DFT results

Crystal & Symmetry & System & Functional & Remark & Result \\
\hline
Ta$_5$VN$_{10}$ & Amm2 & - & MACE-MPA-0 (machine-learned potential) & - & incompressibility 226 GPa \\
cubic CsPbBr$_3$ & Pm$\bar{3}$m & - & HSE06 & - & theoretical energy band gap 2.34 eV \\
(0001) Pt$_2$AgTe$_3$ surface & P$\bar{3}$m1 & 5.2 Å film & r2SCAN & - & E$_{surf}$ 0.19 J m-2 \\
Ca3Ag6Sn4Si2 & C2/m & - & PET-MAD-S 1.6 (machine-learned potential) & - & incompressibility 63 GPa \\
KScSeTe & R3m & neutral Se vacancy, 28-atom cell, from the pure elements & r2SCAN & - & defect formation energy 4.73 eV \\
Sc$_2$Ru$_4$GaAl & P4/mmm & - & r2SCAN & - & electronic density of states near the Fermi level (within about 0.4 eV) 0.956 states/eV per atom \\
(0 1 0) Pt$_3$Pd$_2$Ga surface & C2/m & 8.4 Å film & HISS & - & electronic density of states near the Fermi level (within about 0.2 eV) 0.578 states/eV per atom \\
LaPdPb & P$\bar{6}$2m & - & r2SCAN+rVV10 & - & formation enthalpy -0.87 eV atom⁻¹ \\
Ba$_2$Zn & - & film, in (110) orientation,, about 12 Å thick, with Ca for the outermost Ba & HSE12 & - & electron work function 2.95 eV \\
Zn$_2$HfSiO$_6$ & R3 & - & LDA & - & conduction-band effective mass 0.36 m_0 \\
(1 1 0) FeW$_3$ surface & Fm$\bar{3}$m & 8.7 Å film & PBEsol & - & electron work function 4.91 eV \\
Nb$_2$MoReS$_8$ & Imm2 & Cl-on-S substitution (site 3 of 4), 1 in 16 & HSE06+D3(BJ) & doubtful: the cell isn't fully relaxed & electronic density of states near the Fermi level (within about 0.4 eV) 0.259 states/eV per atom \\
H$_2$Ti$_6$O$_{13}$ & C2/m & neutral O vacancy (site 4 of 7), 42-atom cell & SOGGA11-X & doubtful & theoretical max. energy gap near E$_F$ 3.397 eV \\
TiNi2Sn & Fm-3m & (110) surface, 8.5 Å film & WC & doubtful: it includes the strain energy of another functional's geometry & E$_{surf}$ 1.78 J m-2 \\
(0001) Pd$_3$In surface & P6$_3$/mmc & 6.8 Å film & LDA & doubtful & electron work function 5.17 eV \\
Pd$_6$S & P$\bar{3}$1c & Pt-on-Pd substitution, 1 in 36 & PBEsol & - & electronic density of states near the Fermi level (within about 0.4 eV) 0.661 states/eV per atom \\
(1 1 0) Fe$_3$Co$_2$ surface & P4/mmm & 7.9 Å film & r2SCAN+rVV10 & doubtful: it includes the strain energy of another functional's geometry & E$_{surf}$ 3.01 J m-2 \\
(0001) RuIr$_3$ surface & P6$_3$/mmc & 10.9 Å film & LDA & doubtful: it includes the strain energy of another functional's geometry & E$_{surf}$ 2.87 J m-2 \\
YHfCo$_4$ & F$\bar{4}$3m & - & r2SCAN & - & electronic density of states near the Fermi level (within about 0.4 eV) 0.779 states/eV per atom; spin polarization P close to the Fermi level -35.33 %; largest local magnetic moment (spin contribution) 1.292 μ_B \\
HfTi3Zn8 & P3m1 & neutral Hf-on-Zn antisite (site 1 of 4), 36-atom cell, from the pure elements & SevenNet-0 (machine-learned potential) & - & defect formation energy 0.91 eV \\
(0 0 1) K$_2$TeBr$_4$I$_2$ surface & C2/m & 12.9 Å film & PBEsol & - & ionization potential (IP) 5.91 eV \\
Mo$_{10}$B$_5$C & Cmme & middle pair & r2SCAN+D3(BJ)-ATM & doubtful: it includes the strain energy of another functional's geometry & energy change ΔE on forming the pair from isolated defects 0.058 eV \\
Ba$_6$Ni$_5$O$_{15}$ & R32 & Co-on-Ni substitution (site 2 of 3), 1 in 5 & optB88-vdW & doubtful: it includes the strain energy of another functional's geometry & ΔE$_{sub}$ -0.75 eV \\
La$_4$InGa$_2$ & R$\bar{3}$m & - & r2SCAN & - & electronic density of states near the Fermi level (within about 0.2 eV) 0.991 states/eV per atom \\